Computed values

| Crystal | System | Method | Remark | log10 of the net rate per site in s⁻¹ at 150 °C, for this reaction in the absence of competing ones | log10 of the net rate per site in s⁻¹ at 250 °C, for this reaction in the absence of competing ones | log10 of the net rate per site in s⁻¹ at 350 °C, for this reaction in the absence of competing ones | log10 of the net rate per site in s⁻¹ at 450 °C, for this reaction in the absence of competing ones |
|---|---|---|---|---|---|---|---|
| amorphous SiO2 surface with an OH density of 4.1 nm⁻² | reaction O-H* + Ta(NtBu)(NMe2)3 → O-Ta(NHtBu)(NMe2)3* (Ta(NtBu)(NMe2)3 = (tert-butylimido)tris(dimethylamido)tantalum), 1.45 nm² cell, gas at 10 Pa | transition-state theory on rev-vdW-DF2//r2SCAN+rVV10 | this method missed its lab check on sticking probabilities; no saddle was found; one patch of a glass that a learned potential made; the product can fall back, so it assumes a further step that takes 1 s; the reference surface relaxed to a lower form; the slab has a lower form | 4.1 | 3.3 | 0.1 | -2.3 |